Q: What does HSE give for the (0001) Ru₂Rh surface [P3̄m1, #164] (12.8 Å slab)?
A: The work function is 4.9 eV.

Q: What does r²SCAN give for the (010) surface of Ba2SrTaO6 [C2/m] (6.0 Å film)?
A: The work function is 4.7 eV.

Q: What does GGA-PBEsol give for the (110) Hf₃RuZn₂ surface [P4/mmm, #123] (9.1 Å slab)?
A: The work function is 4.3 eV.

Task: estimate the GGA-PBEsol result for the (001) surface of DyNiIn2 [Cmcm] (3.7 Å film).
Answer: work function 4.0 eV

Q: What does GGA-PBEsol give for the (010) Hf₂Ni₂AlSb surface [I4̄2d, #122] (10.5 Å slab)?
A: The work function is 4.1 eV.

Q: What does HSE give for the (101̄0) Y₃Au₂Ag₃ surface [P6̄2m, #189] (19.1 Å slab)?
A: The work function is 3.4 eV.

Task: estimate the LDA result for the (001) Mn₃Co₂ surface [C2/c, #15] (8.7 Å slab) (remark: doubtful).
Answer: work function 4.3 eV

Task: estimate the HSE result for the (101̄0) RhNiP surface [P6̄2m, #189] (20.4 Å slab).
Answer: work function 4.9 eV